First-principles data

Crystal	Symmetry	Case	Theory	Remark	Result
silicon (Si)	Fd-3m	recoil event initiated on the silicon sublattice, 144-atom simulation box at 0 K, one trajectory at recoil energy 15.7 eV, 4 bonded Si neighbours, knock-on along [0.03 -1 0.37] at 43° to the direction towards one of them, Si atom 4.3 Å forward along the recoil axis and 1.2 Å off it	r2SCAN molecular dynamics	-	distance of the primary knock-on atom (PKA) from its initial position at 3.26 fs 0.34 Å; distance of the primary knock-on atom (PKA) from its initial position at 5.51 fs 0.56 Å; distance of the primary knock-on atom (PKA) from its initial position at 7.86 fs 0.78 Å; distance of the primary knock-on atom (PKA) from its initial position at 11.73 fs 1.11 Å; distance of the primary knock-on atom (PKA) from its initial position at 17.46 fs 1.54 Å; distance of the primary knock-on atom (PKA) from its initial position at 25.22 fs 2.08 Å
polar orthorhombic (Pca21) ZrO2 with Tm on 12.5% of the cation sites and compensating vacancies on 3.12% of the O sites	-	stress-free, one quasi-random Zr28Tm4O62 cell, single domain, axis 1 the long one and 3 along the polarization as counted from fluorite	r2SCAN+rVV10	not checked against measurements	e31 piezoelectric coefficient 0.10 C/m²; e32 piezoelectric coefficient -0.98 C/m²; e15 piezoelectric coefficient 0.15 C/m²; e24 piezoelectric coefficient 0.89 C/m²
the reaction CH4* → CH3* + H* on Hf/N-terminated HfN(100)	-	-	RPBE//rev-vdW-DF2	-	apparent activation energy relative to the gas-phase reactant 1.56 eV
amorphous SiO2 with 4.1 OH per nm²	-	reaction O-H* + MoO2Cl2 → O-MoO2Cl* + HCl at a full inhibitor layer of acetic acid (bound by AcOH + OH* → C2H3O2* + H2O; 3.4 per nm²), less one molecule per cell,, 1.45 nm² cell, gas at 10 Pa	transition-state theory on HSE06-D3(BJ)//r2SCAN+rVV10	not checked against measurements; one patch of a glass that a learned potential made; the separated products may be too high; the slab has a lower form; with estimated vibrations	−k_B d ln k_des/d(1/T) of the gaseous product at 400 °C 0.31 eV; log10 of the first-order rate constant for desorption of the gaseous product in s⁻¹ at 400 °C 13.1
Ru(cod)(CO)3 adsorbed on Ru(0001)	-	cod: 1,5-cyclooctadiene	detailed balance with unit sticking on optB88-vdW//rev-vdW-DF2	the same calculation in rev-vdW-DF2 missed its lab check on binding energies; a ligand is bound by another atom than usual	log10(k_des/s⁻¹) at 200 °C -21.4; log10(k_des/s⁻¹) at 300 °C -14.1; log10(k_des/s⁻¹) at 400 °C -8.9
isolated neutral Ar–Ag atom pair	-	lowest-energy state found, zero impact parameter, as a function of c.m. collision energy	scalar-relativistic MP2	not checked against measurements	classical turning point at 1000 eV 0.578 Å; classical turning point at 3000 eV 0.3925 Å
sublimation 1/2 Ga2(NHtBu)2Cl4(s) → GaC4Cl2H10N(g)	-	molecular crystal in the P21/c structure, primitive cell of 2 formula units	r2SCAN-D4//rev-vdW-DF2	the same calculation in rev-vdW-DF2 missed its lab check on differences between like compounds	sublimation energy excluding zero-point and thermal contributions 182.5 kJ mol⁻¹; sublimation enthalpy ΔH_sub at 298 K 175.7 kJ mol⁻¹
the aqueous cleavage of the Hf-O bond of Hf(OH)3-OTi(OH)3 (a cluster model of doped or mixed HfO2) by H3PO4	-	3 further explicit waters, etchant at 1 mol/L, a path on which the metal first binds the new group	PBE0-D3(BJ)/SMD//B3LYP-D4	this method missed its lab check; the metal has fewer neighbors than in many solids, so may react far more easily than its film; the metal may hold too few waters; ωB97M-V's barriers on metals are below measured ones; forms with a further bridge, which can be much lower, were left out	Gibbs free energy barrier at 25 °C (largest rise from the reactants or any preceding minimum) 72.1 kJ mol⁻¹; log10 of the Eyring rate constant per bond (s⁻¹) at 25 °C and 1 M etchant 0.2
gas-phase ligand exchange MoH2Cp2 + SiH2Cl2 → MoHCp2Cl + SiH3Cl	-	-	transition-state theory with Eckart tunneling on PBE0-D3(BJ)//ωB97X-D3(BJ)	not checked against measurements	log10 rate constant (cm3 molecule-1 s-1, 100 °C, high-P limit) -32.0; log10 rate constant (cm3 molecule-1 s-1, 200 °C, high-P limit) -28.3; log10 rate constant (cm3 molecule-1 s-1, 300 °C, high-P limit) -25.9; log10 rate constant (cm3 molecule-1 s-1, 400 °C, high-P limit) -24.1
a-InGaZnO4 (6.9 OH/nm²)	-	reaction MoO2Cl2 → MoO2Cl* + Cl* at a full inhibitor layer of butanethiol (bound by BuSH + OH* → C4H9S* + H2O; 5.2 per nm²), surface cell area 1.16 nm²	r2SCAN+rVV10	an unconfirmed saddle; one patch of a glass that a learned potential made; the slab has a lower form	d(Mo–O) of the reacting pair at the TS 2.05 Å; d(Cl–Zn) of the reacting pair at the TS 2.65 Å; d(Mo–Cl) of the reacting pair at the TS 2.50 Å; d(O–Zn) of the reacting pair at the TS 1.91 Å
clean (111)-oriented copper surface	-	one impact of a neutral 15 eV Ar atom, normally incident on a substrate at 0 K, aimed 0.1 Å off the outermost copper atom, along a line 0.10 Å from top-layer copper and 1.36 Å from copper 2.1 Å beneath the top	RPBE molecular dynamics	not checked against measurements; one trajectory, not a mean	maximum depth reached by the incident Ar (zero at the highest slab atom, positive into the slab) -1.34 Å; greatest recoil energy of any of the slab's atoms 9.93 eV
In-Zn-O in the amorphous phase (In:Zn at. ratio 5:1)	-	O atom (bonded to 4 In; to 5 In without the defect; 3.53 Å from the defect) at an O vacancy holding one H (charge +1; as H on metal; the missing O was bonded to 3 In and 1 Zn; nearest metals In at 2.0 Å, Zn at 2.5 Å, In at 2.6 Å, In at 2.8 Å and In at 3.0 Å)	HSE06 on r2SCAN geometries	such values missed their lab check; a learned potential made the glass	¹⁷O NMR quadrupolar coupling parameter C_Q -1.90 MHz
isolated neutral H–Ga atom pair	-	lowest-energy state found, with respect to the isolated atoms	scalar-relativistic r2SCAN	not checked against measurements	interaction energy at a separation of 0.05 Å 6094.9 eV; interaction energy at a separation of 0.07 Å 3831.0 eV; interaction energy at a separation of 0.1 Å 2254.2 eV; interaction energy at a separation of 0.125 Å 1580.8 eV; interaction energy at a separation of 0.15 Å 1160.0 eV; interaction energy at a separation of 0.2 Å 672.7 eV
amorphous indium gallium zinc oxide with an atomic ratio of In:Ga:Zn = 10:1:1	-	O atom (bonded to 2 In and 1 Zn; to 3 In and 1 Zn without the defect; 2.30 Å from the defect) at an O vacancy (charge +2; the missing O was bonded to 3 In and 1 Zn; nearest metals In at 2.5 Å, In at 2.5 Å, In at 2.6 Å, Zn at 2.7 Å and In at 3.3 Å)	HSE06 on r2SCAN geometries	such values missed their lab check; a learned potential made the glass	¹⁷O NMR quadrupolar coupling parameter C_Q 4.95 MHz
4H-silicon carbide	-	Fe at an interstitial site (Fe_{i}), 4H polytype, charge +1, spin 3/2, about C3v symmetry, nucleus: Fe with 6 C at 2.08 to 2.37 Å and 6 Si at 2.15 to 2.48 Å, part of the defect and with the most spin	HSE06	-	atomic spin population (Voronoi partitioning) 2.599 electrons; integrated s spin density inside the atomic PAW sphere 0.011 electrons; spin-up minus spin-down p occupation in the atom's PAW sphere 0.022 electrons; d-projected spin magnetization within the atom's PAW sphere 2.542 electrons
bare anatase TiO2(101)	-	Cl atom (in Cl3Hf; bonded to Hf) of the adsorbed product of the step HfCl4 → HfCl3* + Cl*, coverage 0.86 per nm²	r2SCAN+rVV10	the product may have lower forms	internuclear distance of the chlorine-hafnium bond 2.34 Å; vertical distance above the highest heavy atom of the adsorbate-free surface 2.9 Å
wurtzite Al0.67Sc0.33N(0001) film sandwiched between Hf-terminated HfN(111) electrodes under short-circuit conditions	-	idealized single-domain stack with sharp interfaces, film of 8 cation planes with minority cations ordered in zigzag chains, its in-plane lattice imposed on HfN (NaCl prototype)	RPBE on r2SCAN+rVV10 geometries	the same calculation in HSE06 missed its lab check; a band edge is near the Fermi level in r2SCAN+rVV10, so carriers may spill into the film	n-type Schottky barrier with polarisation pointing away from the interface 0.59 eV; electron Schottky barrier height with polarization pointing toward the interface 0.17 eV; hole SBH at the interface on the tail side of the polarization vector 2.25 eV; hole Schottky barrier height with polarization pointing toward the interface 2.66 eV
dissociative ionization of gaseous WH3 by electron impact to give rearranged WH2⁺, neutral H and 2 outgoing electrons	-	-	ωB97M-V//ωB97X-D3(BJ)	not checked against measurements	thermodynamic threshold energy at 0 K 11.24 eV
elementary step Mo(NH2)F3* → MoF3* + NH2* on the Mo/N termination of β-Mo2N(001)	-	-	r2SCAN+rVV10//rev-vdW-DF2	the same calculation in rev-vdW-DF2 missed its lab check; may include the slab's own magnetism	activation energy from the adsorbed reactant 1.54 eV
a free-standing (010) film of 2 cation layers cut from monoclinic (P21/c) ZrO2	-	bare	one-shot HSE06 on r2SCAN+rVV10 orbitals and geometries	this method missed its lab check; it may have no barrier to the lower form; only metastable; the k-mesh can miss a band edge	ionisation energy I from bulk E_v at the face with higher E_vac 8.33 eV; ionization energy from the bulk VBM at the surface with the lower vacuum level 8.29 eV
unpassivated NiO(100) surface	-	etch step *Ni + *OH + HBr(g) → *Ni-Br + H2O(g) (HBr turning OH into H2O; once the site has reacted with 1 HBr), 1.38 nm² supercell	r2SCAN+rVV10	not checked against measurements; a barrierless path may exist; no Hubbard U	energy barrier from the adsorbed state 0.74 eV; E_TS − E_separated reactants 0.03 eV; reverse barrier height referenced to the adsorbed products 0.16 eV
Si0.5Ge0.5(100)-2×1 with 1 ML of H (one on every dimer atom)	-	C atom (in C5H3F6O2; bonded to 2 C and O) of reacted hexafluoroacetylacetone (enol) (turned into C5H3F6O2 (with H from the slab, on Si)), surface coverage 0.82 nm⁻²	PBEsol ΔSCF on r2SCAN+rVV10 geometries	its lab check passed, but had no case like this; one random arrangement of the alloy; other products may be lower	binding energy E_b of the carbon 1s level with respect to the vacuum level of the surface without adsorbates (calibrated to one measured line) 291.56 eV
dissociative attachment process e + CH2FI → F + CH2I⁻ in the gas phase	-	-	CCSD(T)//ωB97X-D3(BJ)	not checked against measurements	thermodynamic threshold energy at 0 K 3.44 eV
gas-phase ion-pair formation e⁻ + LaMe2(OH) → LaMe(OH)⁺ + CH3⁻ + e⁻	-	-	r2SCAN-D4//ωB97X-D3(BJ)	not checked against measurements	thermodynamic threshold energy at 0 K 7.62 eV
beta-gallium(III) oxide	C2/m	Fe at an interstitial site (Fe_{i})	r2SCAN with HSE06 band edges	a lower state may be missing; less sure for a partly filled d or f shell; a charge may not be stable; an unsure finite-size correction; the carriers may be the host's own; the host's gap may be too narrow	(5+/4+) transition level above the valence band 0.00 eV; (5+/4+) transition level below the conduction band 4.19 eV
gas-phase dissociative electron attachment e⁻ + PGMEA → CH3OCH2C(CH3)OC(O)CH3⁻ (as loosely held pieces) + H	-	parent molecule: 1-methoxy-2-propyl acetate	B2GP-PLYP-D3(BJ)//ωB97X-D3(BJ)	not checked against measurements	thermodynamic threshold energy at 0 K 2.79 eV
amorphous In-Ga-Zn oxide (In:Ga:Zn = 5:1:3)	-	In atom (bonded to 6 O; 3.46 Å from the defect) at interstitial H (charge -1; as H on metal; nearest metals Zn at 1.7 Å, In at 2.0 Å, In at 3.0 Å, Zn at 3.1 Å and In at 3.5 Å)	LAK on r2SCAN geometries	such values missed their lab check, which had only other elements; a learned potential made the glass; usually not the lowest form at this charge	C_Q (e²qQ/h) of ¹¹⁵In -137 MHz
cubic yttria	Ia-3	C on the O site (CO)	HSE06	the host's gap may be too narrow	(1−/2−) double acceptor level above the valence band 4.13 eV; (1−/2−) double acceptor level below the conduction band 1.52 eV
gas-phase ion-pair formation e⁻ + SiHMe(OEt) → SiMe(OEt)⁺ + H⁻ + e⁻	-	-	r2SCAN-D4//ωB97X-D3(BJ)	not checked against measurements	thermodynamic threshold energy at 0 K 9.35 eV
bare, unpassivated (100) TiN	-	Cl atom (bonded to Al, and to Ti of the surface; one of 3 alike) of intact adsorbed AlCl3, surface coverage 0.86 nm⁻²	RPBE ΔSCF on r2SCAN+rVV10 geometries	its lab check passed, but had no case like this	Cl 2p3/2 BE (vs. E_F, one-point calibration to experiment) 200.28 eV
Al-substituted Ga0.75Sc0.25N in the layered hexagonal phase, kept flat, with Al at 8.33% cation-site occupancy	-	fully relaxed, single Ga32Sc12Al4N48 SQS	r²SCAN	not checked against measurements	relative energy (wurtzite phase = 0) 264.7 meV per formula unit
O at a subsurface interstitial site of Al-terminated Al3Ta(110)	-	O coverage of 1.4 atoms/nm², most favorable site at most 2.15 Å beneath the surface	rev-vdW-DF2	-	lowest of the three vibrational frequencies of O (host atoms fixed) 301 cm^-1; middle of three vibrational eigenfrequencies with only the O atom free to move 425 cm^-1; largest of the three oxygen vibration frequencies in the rigid-lattice approximation 493 cm^-1